| formula | case | method | electronic density of states near the Fermi level (within about 0.2 eV) [states/eV per atom] |
|---|---|---|---|
| WV | (100)-cut slab, about 8 Å thick, with Ta for the outermost V | DFT (PBEsol) | 1.062 |